Simulation summary

According to PBEsol, triclinic BaSr₂CrF₈ (space group P1̄) (remark: doubtful) has an electron band mass of 6.74 m_e.
At the HSE06+D3(BJ) level, Bi2In2Te5S (space group Pm) (remark: doubtful) shows an electron band mass of 0.17 m_e.
According to TASK, orthorhombic Mo₂S₃Te (space group Pmc2₁) has an electron band mass of 0.67 m_e.
At the r²SCAN+D3(BJ) level, Bi5SbS4Te5 (space group Cm) shows an electron band mass of 0.19 m_e.
At the r²SCAN level, monoclinic Ba₂SiSeS₄ (space group Cm) (remark: doubtful) shows an electron band mass of 0.71 m_e.
At the r²SCAN level, triclinic K₄As₃PH₄ (space group P1) shows an electron band mass of 0.45 m_e.
At the rev-vdW-DF2 level, a 2D sheet of monoclinic Sn₃S₄Se₂ (space group C2/m) (2 layers thick) (remark: doubtful) shows an electron band mass of 0.35 m_e.
According to r²SCAN, monoclinic MgHgZn₂Te₂Se₂ (space group C2) has an electron band mass of 0.12 m_e.
According to PBEsol, orthorhombic Sn₃SiO₈ (space group Immm) has an electron band mass of 0.22 m_e.
At the r²SCAN level, orthorhombic Rb₄K₈SbAsBi₂ (space group Imm2) shows an electron band mass of 0.12 m_e.
At the PBEsol level, monoclinic Sr₄SiGe₃F₄ (space group Pm) (remark: doubtful) shows an electron band mass of 0.10 m_e.
According to rev-vdW-DF2, In2Ga4Te5Se (space group Cm) has an electron band mass of 0.12 m_e.
According to r²SCAN, MgZn2Se3 (space group I-4m2) has an electron band mass of 0.15 m_e.
At the AM05 level, monoclinic In₃GaTeSeS₂ (space group Pm) (remark: doubtful) shows an electron band mass of 0.23 m_e.
According to r²SCAN, Li2TlAsSe2S2 (space group Fmm2) has an electron band mass of 1.59 m_e.
According to r²SCAN, trigonal potassium hexahydridosilicate (K₂SiH₆) (space group P3̄m1) has an electron band mass of 0.44 m_e.
According to rVV10, ZrPtSe4 (space group C2/m) (remark: doubtful: the gap is so narrow that the bands may be inverted) has an electron band mass of 0.47 m_e.
At the r²SCAN+rVV10 level, orthorhombic Ge₂SeTe (space group Pmc2₁) shows an electron band mass of 0.24 m_e.
According to r²SCAN, Sr4Te3Se5 (space group P1) (remark: doubtful) has an electron band mass of 0.18 m_e.
At the AM05 level, monoclinic In₂F₃ (space group C2/m) shows an electron band mass of 0.62 m_e.
According to PBEsol, monoclinic SrCa₅O₆ (space group C2/m) (remark: doubtful) has an electron band mass of 0.54 m_e.
At the WC level, tetragonal Pb₅SSe₄ (space group I4/m) shows an electron band mass of 0.12 m_e.
According to r²SCAN, AcHO2 (space group P21) has an electron band mass of 0.40 m_e.
According to PBEsol, monoclinic GeSiO₄ (space group Cc) has an electron band mass of 0.53 m_e.